Calculated properties

Within DFT (PBEsol), TiRhCuSi₂ in No. 119 is found to have a resistivity ρ at 300 K of 45 μΩ-cm.

LaTaC2 in R-3m was studied in DFT (PBEsol), where its resistivity ρ at 300 K equals 41 μΩ-cm.